formula	symmetry	case	functional	remark	result
bare monoclinic HfO2(001)	-	surface Hf atom (bonded to 5 O, and to 2 Cl of the adsorbate; 0.7 Å below the adsorbate-free surface's top heavy atom) beside reacted TiCl4 (split into Cl3Ti (on Hf and O) and Cl (on Hf)), coverage 0.95 per nm²	r²SCAN on r²SCAN+rVV10 geometries	the surface is metastable, as it has a lower form; other products may be lower	Bader charge of Hf (ground state) 2.59 e; Bader charge of Hf (with the core hole, counting its charge) 2.70 e
quartz (silica)	P3$_2$21, no. 154	Si-site vanadium, M$_{tot}$ = 1 μ_B at q = 0, M$_{tot}$ = 2 μ_B at q = -1	hybrid DFT (HSE06)	such barriers missed their lab check, and real ones can be far lower	classical capture barrier from the configuration-coordinate curves (electron capture at charge 0) 0.51 eV; Marcus capture barrier (electron capture at charge 0) 0.49 eV
Al2O3 on Si(001)	-	model's 2 Si atoms bonded to two Si, one H and one O in the Si in a stack	PBEsol on HSE06 geometries	atoms' shifts narrowly missed their lab check; one small model of the interface; the frozen core made Si's shifts 12% too large in test molecules	mean initial-state Si 2p binding-energy shift (relative to the mean line inside the Si) 0.33 eV; lowest initial-state Si 2p binding-energy shift (relative to the mean line inside the Si) 0.20 eV; highest initial-state Si 2p binding-energy shift (relative to the mean line inside the Si) 0.45 eV
gaseous SiHF2	-	name: difluorosilyl radical	PBE0-D3(BJ)//ωB97X-D3(BJ)	not checked against measurements	vertical ionization energy 9.76 eV; vertical electron affinity 0.98 eV; anion vertical detachment energy 2.17 eV
borosilicate glass (BSG) with 4 B atoms per 15 Si atoms (Si$_{30}$B$_8$O$_{72}$ cell)	-	reaction Si-O + HF → Si-F + H-O of one molecule with one Si-O bond, min. found across such bonds	rev-vdW-DF2 on r²SCAN+rVV10 geometries	barely checked against measurements; the glass is a bond-switching model; probably about 0.2 eV too low, to judge by coupled cluster on molecules	transition-state energy (relative to the free gas and the empty glass) 0.60 eV
Cl on O's site in amorphous In-Ga-Zn oxide (In:Ga:Zn = 4:2:3)	-	charge +1, as a chloride ion, with Cl bonded to Zn at 2.30 Å, In at 2.46 Å, In at 2.62 Å, In at 2.71 Å	DFT (r2SCAN)	a learned potential made the glass	highest harmonic wavenumber of the defect's atoms, with the host held 337 cm-1; Bader charge of that Cl -0.66 e
gaseous AsH2(NHtBu)	-	name: (tert-butylamino)arsine	ωB97X-D3(BJ)	-	shortest As-H distance (center to ligand) 1.521 Å; longest As-H distance (center to ligand) 1.531 Å; As-N distance 1.837 Å; H-As-H angle 92 degrees; smallest H-As-N angle 98 degrees; largest H-As-N angle 102 degrees
GaAs (110) surface, otherwise clean	-	reaction CH3* + H* → CH4(g) (recombinative desorption) at two bonded surface atoms (Ga-CH3 and As-H), 1.35 nm² supercell	r²SCAN+rVV10	not checked against measurements	reaction energy (to the separated products) -0.15 eV; reaction energy (to the adsorbed products, before desorption) -0.33 eV; desorption energy of the gaseous product 0.18 eV
cyclic surface species cyclo[CH(CH$_3$)CH$_2$CH$_2$CH$_2$CH$_2$] on the mixed hafnium/nitrogen-terminated HfN(100) face	-	-	detailed balance with unit sticking on rev-vdW-DF2	this method missed its lab check on binding energies; the program warned about an electronic state	log10 of the desorption rate constant in s⁻¹ (200 °C) 10.6; log10 of the desorption rate constant in s⁻¹ (300 °C) 11.6; log10 of the desorption rate constant in s⁻¹ (400 °C) 12.2
a bilayer of H-WSTe (Te-W-S from the bottom) on MoSe2 in AbA CbC stacking	-	sites lettered from the bottom, anions in capitals, strained to a common lattice	optB86b-vdW	not checked against measurements	electrostatic potential step (vacuum above minus below) -1224.6 mV; interlayer shear mode of rigid layers 8.4 cm-1; interlayer breathing mode of rigid layers 24.8 cm-1
SiH$_3$Cl on the mixed silicon/titanium-terminated Ti$_5$Si$_3$ (0001) surface	-	-	rev-vdW-DF2	the program warned about an electronic state	shortest bond from adsorbate Si to surface Ti 2.53 Å; shortest bond from adsorbate H to surface Ti 1.84 Å; shortest bond from adsorbate Cl to surface Ti 2.42 Å; longest Si-H bond length within the adsorbate 1.66 Å; Si-Cl bond length within the adsorbate 2.37 Å
Cl substituting for Si at the coincidence interface of B20 CoSi(001) with Ta-terminated WC-type TaN(0001)	-	substituting for Si 0.7 Å from the interface plane, one solute atom per 1.54 nm², matched at 8:21 surface cells, rotated by 0°, TaN strained by -0.5% and -1.5%	DFT (r2SCAN)	not checked against measurements; an idealized interface, with no sites tried inside the TaN; the host has moments that may be an artifact; the interface was relaxed in a higher electronic state	segregation energy from a substitutional site in bulk CoSi (negative if bound) -2.03 eV
Si-Ge hydrolysis aided by F⁻ (aqueous, SiGe modeled as the cluster SiH$_2$(GeH$_3$)-GeH$_3$)	-	microsolvated by 3 additional H2O, c(etchant) = 1 mol/L, direct path without an adduct	PBE0-D3(BJ)/SMD//B3LYP-D4	this method missed its lab check	Gibbs energy of the reactant complex relative to the separated reactants (25 °C) 29.2 kJ/mol; Gibbs energy of the intermediate relative to the separated reactants (with the bond broken and a new group on the center, 25 °C) 73.8 kJ/mol; Gibbs energy of the second transition state relative to the separated reactants (H transfer, 25 °C) 84.1 kJ/mol; Gibbs energy of the product complex relative to the separated reactants (25 °C) -17.3 kJ/mol
amorphous In-Zn oxide (In:Zn = 1:3)	-	Zn atom (bonded to 4 O at 1.86 to 2.08 Å), defect-free, quenched sample 4	DFT (r2SCAN)	such values missed their lab check; a learned potential made the glass	quadrupole coupling C_Q of ⁶⁷Zn -27.9 MHz; field-gradient asymmetry η 0.61
bare Ru(0001) surface	-	reaction Ru(cymene)(chd) → Ru(cymene)* + chd* (Ru(cymene)(chd) = (1,3-cyclohexadiene)(p-cymene)ruthenium) at a full inhibitor layer of acetic acid (bound by AcOH → C2H3O2* + ½ H2; 7.6 per nm²), surface cell area 1.57 nm²	optB88-vdW//r²SCAN+rVV10	not checked against measurements; a surface atom is drawn up, over an unknown barrier; from a constrained structure, not a true saddle; the inhibitors move aside, over an unknown barrier	transition-state energy (relative to the separated reactants) 6.10 eV; activation barrier (from the adsorbed state) 6.85 eV; shift of the transition-state energy by the inhibitor (inhibited less uninhibited surface, each at its best site) 8.16 eV
Mo_3 cluster adsorbed on a freestanding MoS$_2$ monolayer with a top-side S vacancy concentration of 1/16	-	most favorable lying-down configuration	r²SCAN+rVV10	the flat form isn't level	shortest Mo-Mo distance within the cluster 2.09 Å; shortest distance to a surface S atom 2.43 Å; net Bader charge on the cluster 1.17 e; net Hirshfeld spin moment on the cluster 1.7 μB; adhesion energy against the free cluster frozen in this shape (positive if bound) 6.45 eV